At the PET-OMat-S (machine-learned potential) level, inverse Heusler AlCoFe2 shows an enthalpy of formation of -0.27 eV per atom.
At the hybrid DFT (HSE06) level, PdMgF4 in Cmmm (remark: doubtful: it includes the strain energy of another functional's geometry) shows an enthalpy of formation of -2.33 eV per atom.
According to hybrid DFT (HSE06), Cu2PtCo in P4mm (remark: doubtful: it includes the strain energy of another functional's geometry) has an enthalpy of formation of -0.12 eV per atom.
According to DFT (r2SCAN), MgMnAu2 in P4/mmm has an enthalpy of formation of -0.47 eV per atom.
According to DFT (r2SCAN), TaV5W4 in P4/mmm has an enthalpy of formation of -0.06 eV per atom.
At the rVV10 level, Sb6STe8 in Cm shows an enthalpy of formation of -0.13 eV per atom.
According to DFT (LDA), Al2SiGeO6 in P31m has an enthalpy of formation of -2.80 eV per atom.
According to r²SCAN+D3(BJ), Ta4CaO11 in P6_322 has an enthalpy of formation of -3.22 eV per atom.
At the mBEEF level, Sn4Te3Se in Pm-3m shows an enthalpy of formation of -0.23 eV per atom.
According to MACE-MPA-0+D3(BJ) (machine-learned potential), Sc4SbAs3O12 in R3m has an enthalpy of formation of -2.56 eV per atom.
According to MS-PBEl, ZnCoIrZr in F-43m (remark: doubtful: it includes the strain energy of another functional's geometry) has an enthalpy of formation of -0.47 eV per atom.
According to rev-vdW-DF2, a sheet of Ag2CrBr6 in R-3 (1 layer) has an enthalpy of formation of -0.64 eV per atom.
According to PET-OMAD-S (machine-learned potential), ZrNbCN in P3m1 has an enthalpy of formation of -1.05 eV per atom.
At the hybrid DFT (HSE06) level, Cd5ZnS5Se in P2 shows an enthalpy of formation of -0.80 eV per atom.
At the PET-OMat-S (machine-learned potential) level, Au6RuHf2 in C2/m shows an enthalpy of formation of -0.41 eV per atom.
According to DFT (PBEsol), HgPbCdMgSe4 in I-4 has an enthalpy of formation of -0.54 eV per atom.
At the DFT (r2SCAN) level, InHg2AgSe2S2 in Fmm2 shows an enthalpy of formation of -0.38 eV per atom.
According to r²SCAN+rVV10, TaSn3S6Se2 in Pm has an enthalpy of formation of -0.67 eV per atom.
According to MACE-MPA-0+D3(BJ) (machine-learned potential), Zr3HfS6Se2 in P2/m has an enthalpy of formation of -1.57 eV per atom.
According to DFT (PBEsol), Ca5Sr3 in Cmmm has an enthalpy of formation of 0.01 eV per atom.
According to DFT (PBEsol), MgCa3S4 in Cmmm has an enthalpy of formation of -2.00 eV per atom.
According to hybrid DFT (HSE06), Zn2SrF6 in P-31m has an enthalpy of formation of -3.03 eV per atom.
At the hybrid DFT (HSE06) level, Co2ZrP2 in P-3m1 (remark: doubtful: it includes the strain energy of another functional's geometry) shows an enthalpy of formation of -0.76 eV per atom.
At the DFT (r2SCAN) level, Sc6GeTe5 in C2/m shows an enthalpy of formation of -1.31 eV per atom.
At the DFT (r2SCAN) level, Sn2AuPd8 in C2/m shows an enthalpy of formation of -0.36 eV per atom.
According to DFT (r2SCAN), Pt8W in I4/mmm has an enthalpy of formation of -0.21 eV per atom.
According to DFT (r2SCAN), Sr2Sc4SO7 in C2/m has an enthalpy of formation of -3.45 eV per atom.
At the BEEF-vdW level, TcBa3O6 in C2/m (remark: doubtful: it includes the strain energy of another functional's geometry) shows an enthalpy of formation of -2.37 eV per atom.
At the PET-OMat-S (machine-learned potential) level, Ir3Co3Nb2 in Fmmm shows an enthalpy of formation of -0.36 eV per atom.
According to DFT (PBEsol), Pb3S2I2 in C2/m has an enthalpy of formation of -0.66 eV per atom.
At the DFT (PBEsol) level, Al3Mn2Si2 in Cm shows an enthalpy of formation of -0.32 eV per atom.
According to r²SCAN+rVV10, PtSnTiSe6 in P312 has an enthalpy of formation of -0.66 eV per atom.